Crystal	Symmetry	Case	Method	E_vac − E_VBM [eV]
Te2O5	P21	(100) surface, ending in O over O, from the bulk band edges	r2SCAN	8.88